DFT results

BaLaMg5Si3 in Imm2; SCAN+rVV10 (remark: doubtful: it includes the strain energy of another functional's geometry); energy of mixing from La2Mg5Si3 and Ba2Mg5Si3 in the P4mm structure: 20.97 meV/atom